Computed values

[r2SCAN] ruthenium (Ru) (space group P63/mmc), interstitial H paired with Cl sitting off-centre in the Ru vacancy, 96-site supercell, 2.37 Å apart, sharing no host neighbours, Cl beside 3 Ru, H beside 5 Ru: shortest hydrogen-ruthenium distance = 1.91 Å